DFT results

- ScZr3Ge2 [P-4m2]: revTPSS (remark: doubtful: it includes the strain energy of another functional's geometry) E_form -0.75 eV atom⁻¹
- GeHfIrLi [F-43m], on the lattice of LiHfIrSn: HSE06 calculated minimum direct band gap 1.390 eV
- CLu3Mg [Pm-3m]: r2SCAN-L cell volume per atom 22.5 Å^3/atom
- AgCuHgGeSe4 [I-4], -0.5% biaxial strain in the (100) plane: PET-MAD-S 1.6+D3(BJ) (machine-learned potential) (remark: without LO-TO splitting) top zone-centre optical mode 257 cm-1